Computed values

r²SCAN+rVV10 gives the (114) surface of CePd5Ag2 [I4/mmm] a surface energy of 1.53 J/m2.
r2SCAN meta-GGA gives the (104) surface of ordered ScMg$_{0.75}$Zn$_{0.25}$ [P4/mmm] a surface energy of 1.13 J/m2.
r²SCAN+rVV10 gives the (211) surface of Cs$_2$HgAlBr$_6$ [Fm$\bar{3}$m] a surface energy of 0.15 J/m2.
r2SCAN meta-GGA predicts that the (10$\bar{1}$0) surface of Ra$_5$Nb$_4$O$_{15}$ [P$\bar{3}$m1] has a surface energy of 0.79 J/m2.
r²SCAN+rVV10 predicts that the (110) surface of Ba$_2$Sb [I4/mmm] has a surface energy of 0.44 J/m2.
r²SCAN+rVV10 predicts that the (100) surface of ordered ZnSe$_{0.25}$S$_{0.75}$ [P$\bar{4}$3m] has a surface energy of 0.86 J/m2.
r²SCAN+rVV10 predicts that the (10$\bar{1}$) surface of Tl$_3$S$_2$ [P2$_1$] has a surface energy of 0.29 J/m2.
r2SCAN meta-GGA gives the (101) surface of tetragonal WO$_3$ [P4/nmm] a surface energy of 0.46 J/m2.